Simulation summary

Calculations on SrAcZn2 [Fm-3m] with r2SCAN yield a mean Bader basin volume (Sr) of 21.0 Å³, a mean Bader basin volume (Ac) of 31.5 Å³ and a mean Bader basin volume (Zn) of 32.6 Å³.